monoclinic C10H8BrN3O2 (P21/m, #11), -1% biaxial strain in the (001) plane | r²SCAN (remark: doubtful) | average electron effective mass 8.30 mₑ
tetragonal ordered TiIn0.8Ga0.2 (P4/mmm, #123), +1.5% uniaxial strain along [110] | PET-OMat-S (machine-learned potential) | energy relative to the unstrained structure 1.285 meV atom⁻¹ | σ_uniaxial (tensile > 0) 1.482 GPa
orthorhombic Ta3W13 (Amm2, #38), +2% uniaxial strain along [010] | GGA-PBEsol | density of states within about 0.4 eV of the Fermi energy 0.409 states/eV per atom | energy relative to the unstrained structure 6.587 meV atom⁻¹ | σ_uniaxial (tensile > 0) 6.736 GPa
rhombohedral CHfNV (R3m, #160), +1.5% uniaxial strain along [1-100], other dimensions held | r²SCAN | calculated band gap E_g 0.00 eV
RbCaSbBr6 (P312) | GGA-PBEsol | average electron effective mass 1.02 mₑ
NiRu (Pm-3m) | mBEEF | density of states within about 0.2 eV of the Fermi energy 1.000 states/eV per atom | mean Fermi velocity ⟨v_F⟩ 5.102 10⁵ m/s
rhombohedral AgCa2Co3 (R-3m, #166) | GGA-PBEsol | density of states within about 0.2 eV of the Fermi energy 0.790 states/eV per atom | spin polarization P close to the Fermi level -50.10 % | highest spin magnetic moment among all atomic sites 1.344 Bohr magnetons | K_u 0.626 MJ/m³ | orbital part of the moment on the most strongly magnetic element 0.086 Bohr magnetons
orthorhombic Bi2CaO8Sn (Cmm2, #35) | r²SCAN | ρ 7.111 g/cm^3 | average nearest-neighbour interatomic distance 2.102 Å
CuAu-type CuInS2, -1.6% biaxial strain in the (001) plane | evGW0@r2SCAN | calculated band gap E_g 0.61 eV; vs measured: unstrained CuInS2 (chalcopyrite): band gap = 1.5 eV (direct, rounded value)
monoclinic Fe2S3 (C2/m, #12) | HSE (remark: doubtful: the cell isn't fully relaxed) | magnetization M 1.20 μB per atom
Cu4ZnCdSn2S8 (C2), -1% biaxial strain in the (001) plane | HSE | a-axis length 7.694 Å | b-axis lattice constant 10.93 Å | unit-cell edge length c 7.845 Å | ρ 4.660 g/cm^3 | average nearest-neighbour interatomic distance 2.345 Å | smallest first-neighbour distance of tin 2.399 Å
α-CF4, +0.5% biaxial strain in the (001) plane | evGW0@r2SCAN | calculated minimum direct energy gap 15.24 eV
Cu8Ge (I4/mmm) | GGA-PBEsol | calculated band gap E_g 0.00 eV
In2Ni3Se2 shandite | PET-OMat-S (machine-learned potential) | volume per atom 17.5 Å3/atom
PbTi2SiO6 (Fm-3m), at 8 GPa | r²SCAN (remark: doubtful) | average electron effective mass 0.31 mₑ
monoclinic ordered CsRbHgP0.5As0.5 (Pm, #6) | rSCAN (remark: doubtful: it includes the strain energy of another functional's geometry) | formation energy -0.28 eV atom⁻¹
V2Fe3Sn3 (Pmmm) | SevenNet-0 (machine-learned potential) | wavenumber of the lowest-lying optical phonon at the Brillouin zone centre (negative if imaginary) -100.5 1/cm
monoclinic ordered CrTa0.5Nb0.5C2 (P2/m, #10) | r²SCAN | density of states within about 0.4 eV of the Fermi energy 0.348 states/eV per atom | spin polarization P close to the Fermi level 27.38 % | highest spin magnetic moment among all atomic sites 2.273 Bohr magnetons
monoclinic C3Nb2Ta2Ti2 (C2/m, #12), +1.5% biaxial strain in the (001) plane | r²SCAN | volume per atom 14.0 Å3/atom
rhombohedral AlSc2Se (R3m, #160) | MS1 | calculated band gap E_g 0.00 eV
monoclinic MnNi10 (C2/m, #12), +3.6% uniaxial strain along [010], other dimensions held | r²SCAN | magnetization M 0.95 μB per atom
monoclinic Ga2S7Si2 (C2/m, #12) | GGA-PBEsol | volume per atom 21.2 Å3/atom
monoclinic ordered Hg0.5Zn0.5Se (Cm, #8), Pm order with 50% unlike pairs | HSE | calculated band gap E_g 0.76 eV
monoclinic CdClS2Sb (C2/m, #12) | GGA-PBEsol | v_t (polycrystal) 2.051 km s⁻¹ | Debye characteristic temperature from elastic data 238.9 K
rhombohedral C2Ga13 (R-3m, #166) | PET-OMat-S (machine-learned potential) | C44 31.29 GPa | ν_H 0.255 | aggregate compressional wave velocity V_P 4.546 km s⁻¹ | v_t (polycrystal) 2.607 km s⁻¹ | Debye characteristic temperature from elastic data 315.1 K
tetragonal MoPdVW (I4mm, #107) | AM05 | density of states within about 0.4 eV of the Fermi energy 0.709 states/eV per atom
MgHgZn4Te6 (P3m1) | GW (G0W0@r2SCAN) | calculated minimum direct energy gap 1.500 eV
orthorhombic ordered In0.8Ga0.2As0.6P0.4 (Imm2, #44) | GGA-PBEsol | volume per atom 20.9 Å3/atom
tetragonal MnPSr (P4/nmm, #129), at 3 GPa | r²SCAN | magnetization M 0.65 μB per atom
tetragonal CdCrPt2 (P4/mmm, #123) | PBEsol+DMFT | maximum dynamically screened moment of a d shell in the paramagnetic state 3.461 Bohr magnetons | largest equal-time local magnetic moment of any d shell 3.711 Bohr magnetons
tetragonal MnPt (P4/mmm, #123), +0.75% uniaxial strain along [100] | HISS | magnetization M 0.00 μB per atom
monoclinic Ba2Cu2SeTe2 (C2/m, #12) | PET-OMat-S (machine-learned potential) (remark: without LO-TO splitting) | ω_max(Γ) 196 1/cm